Calculated properties

MACE-MPA-0 (machine-learned potential) predicts that Mg2Zn3O5 [Imm2] has a volume of 12 Å^3/atom. MACE-MPA-0 (machine-learned potential) gives Hf2ZrNb2S10 [#8] (remark: doubtful: it includes the strain energy of another functional's geometry) a formation energy of -1.3 eV/atom.